Simulation summary

ordered Ga0.25Al0.75N [Pm, monoclinic], +1% biaxial strain in the (010) plane / PBE+D4 / hole eff. mass (directional harmonic avg.) 0.714 m₀
ordered In0.25Ga0.75N [P3m1, trigonal], -3% uniaxial strain along [0001] / DFT (PBEsol) / hole eff. mass (directional harmonic avg.) 0.438 m₀ / strain energy 11.02 meV atom⁻¹ / uniaxial tensile stress (negative in compression) -8.968 GPa
TiSi2O6 [C222, orthorhombic], at 12 GPa / DFT (LDA) (remark: doubtful) / hole eff. mass (directional harmonic avg.) 1.892 m₀
ScAlO3 [R3m, rhombohedral], +2% uniaxial strain along [11-20] / DFT (PBEsol) / hole eff. mass (directional harmonic avg.) 0.879 m₀ / strain energy 2.555 meV atom⁻¹ / uniaxial tensile stress (negative in compression) 4.018 GPa
Na3SbSeS3 [R3m] / PBE+D3 / hole eff. mass (directional harmonic avg.) 0.942 m₀
Mg3PSb [P3m1] / DFT (PBE) / hole eff. mass (directional harmonic avg.) 0.258 m₀
TiPtS4 [P2/m, monoclinic] / PBE+D3(BJ) (remark: doubtful: the gap is so narrow that the bands may be inverted) / hole eff. mass (directional harmonic avg.) 0.435 m₀
MgAl2ZrO6 [P4/mmm] / DFT (PBEsol) (remark: doubtful) / hole eff. mass (directional harmonic avg.) 0.865 m₀